First-principles data

Within r2SCAN+rVV10, YbAgRb₂Cl₆ [Fm3̄m, cubic] is found to have an electrons per atom (filled shells, Rb 4p) of 6.0, a band centre from the valence band top (filled shells, Rb 4p) of -9.85 eV, an electrons per atom (filled shells, Ag 4d) of 9.8, a band centre from the valence band top (filled shells, Ag 4d) of -1.91 eV, an electrons per atom (filled shells, Yb 5d) of 1.9 and an electrons per atom (filled shells, Yb 4f) of 13.2.

Au₃Pd₆V [P2₁/m, monoclinic] was studied in DFT (r2SCAN), where its electrons per atom (filled shells, V 3d) equals 3.6, its band centre from the Fermi level (filled shells, V 3d) equals -2.14 eV, its electrons per atom (filled shells, Pd 4d) equals 9.3, its band centre from the Fermi level (filled shells, Pd 4d) equals -2.65 eV, its electrons per atom (filled shells, Au 5d) equals 9.7 and its band centre from the Fermi level (filled shells, Au 5d) equals -4.12 eV.